Simulation summary

Ti$_2$N [#136], bound He–vacancy pair, with the vacancy on the N site,, He in 4-fold Ti coordination / DFT (r2SCAN) / smallest ħω of the three localized He modes in a rigid host lattice 46 meV / He vibrational energy ħω (middle of three modes, frozen host lattice) 52 meV / vibrational quantum hν of He in a rigid host (stiffest of three modes) 70 meV
Pt [#225], He interstitial (He$_{\mathrm{i}}$), ground-state configuration, He adjacent to 2 Pt / DFT (r2SCAN) (remark: run without spin, though r2SCAN would give the crystal moments) / smallest ħω of the three localized He modes in a rigid host lattice 44 meV / He vibrational energy ħω (middle of three modes, frozen host lattice) 65 meV / vibrational quantum hν of He in a rigid host (stiffest of three modes) 112 meV
VSi2 [P6222], He migration by the interstitial mechanism, at the highest saddle for diffusion along [001], He next to 1 V and 1 Si / DFT (r2SCAN) / energy ħω of the lower of the two He modes transverse to the diffusion path (frozen lattice) 56 meV / upper local-mode energy ħω_⊥ of helium transverse to the path (frozen host) 139 meV
Al [#225], He diffusing interstitially, at the highest-energy saddle point for 3D diffusion, He coordinated by 4 Al / DFT (r2SCAN) / energy ħω of the lower of the two He modes transverse to the diffusion path (frozen lattice) 47 meV / upper local-mode energy ħω_⊥ of helium transverse to the path (frozen host) 47 meV